DFT results

DFT (PBEsol) gives the band of the umbrella of CH3 bonded to Si (one mode per cell) at the reacting site after the step SiHMe3 → SiMe3* + H* on Ru(0001) (clean) (1.0 nm² cell) (remark: such values missed their lab check in r2SCAN+rVV10; the product may have lower forms) a harm. freq. of 1180 cm-1. DFT (r2SCAN) gives a Ga atom (bonded to 4 O; 2.41 Å from the defect) at interstitial H (charge +1; as a hydroxyl; nearest metals Ga at 2.3 Å, Ga at 2.4 Å, Ga at 2.7 Å, Ga at 2.8 Å and In at 2.9 Å) in a-In-Ga-O (cation ratio In:Ga = 1:1) (remark: not checked against measurements; a learned potential made the glass; without the cell's charged background, about 0.2 eV higher per unit of positive charge; with the core hole its sign may differ) a Ga 1s XPS binding energy shift (initial-state approximation) referenced to the mean of all Ga sites in the defect-free film of 0.20 eV and an initial-state Ga 1s core-level binding energy shift relative to the same atom in the defect-free structure of 0.62 eV. r2SCAN ΔSCF predicts that the Hᵢ–Mg_B pair in cubic BN (charge 0, atom: N with 3 B at 1.50 to 1.51 Å and 1 Mg at 1.82 Å, 1.8 Å from the defect) (remark: such values missed their lab check) has a change in nitrogen 1s binding energy from its perfect-crystal value of -1.39 eV, an initial-state component of the nitrogen 1s XPS chemical shift, referenced to the defect-free host of -1.62 eV and a screening contribution to the N 1s binding-energy shift with respect to the pristine crystal of 0.23 eV. r2SCAN with HSE06 band edges predicts that the point defect Re_Si in Si₂CN₄ (space group Aea2, #41) (remark: spin-orbit coupling matters here, and is left out; less sure for a partly filled d or f shell; the host's gap may be too narrow) has an ε(2+/+) − Ev of 0.95 eV, an Ec − ε(2+/+) of 4.82 eV, an ε(+/0) − Ev of 2.44 eV, an Ec − ε(+/0) of 3.33 eV, an ε(0/−) − Ev of 3.96 eV and an Ec − ε(0/−) of 1.81 eV. DFT (r2SCAN) gives the Hᵢ–Hᵢ pair in alpha-quartz GeO₂ (charge 0) an average partial charge from Bader analysis of 2 oxygen atoms 2.3 Å away from the defect center of -1.27 e, an average partial charge from Bader analysis of 2 oxygen atoms 2.4 Å away from the defect center of -1.26 e, an average partial charge from Bader analysis of 2 germanium atoms 2.6 Å away from the defect center of 2.53 e, an average partial charge from Bader analysis of 2 oxygen atoms 2.7 Å away from the defect center of -1.26 e, an average partial charge from Bader analysis of 2 germanium atoms 2.9 Å away from the defect center of 2.52 e and an average partial charge from Bader analysis of 2 oxygen atoms 2.9 Å away from the defect center of -1.27 e. DFT (r2SCAN) gives ZnSe (space group F-43m, #216) (in tension along [110], other stresses relaxed) a Young's modulus E in the linear elastic regime of 82 GPa. HSE06 ΔSCF on r2SCAN+rVV10 geometries gives a surface Ga atom (bonded to 3 As, and to O of the adsorbate; 0.5 Å below the adsorbate-free surface's top heavy atom) beside intact adsorbed iPrOH on GaAs(110) (clean surface) (coverage 0.74 per nm²) (remark: its lab check passed, but had no case like this) a Ga 2p3/2 binding energy shift relative to the substrate peak of 0.18 eV. rev-vdW-DF2 predicts that atomic Cl adsorbed on Si-terminated IrSi(011) (axes b < a < c) precovered with 10.2 P per nm² (1.57 nm² cell) (remark: the surface itself rearranges; the layer rearranges into a higher form than its reference, and a lower one may exist; an adsorbed state may be short-lived) has a net charge of the adsorbed species by Bader analysis of -0.50 e, a ΔΦ (after minus before adsorption) of 0.16 eV and a highest unscaled harmonic adsorbate frequency ω_max of 285 cm-1.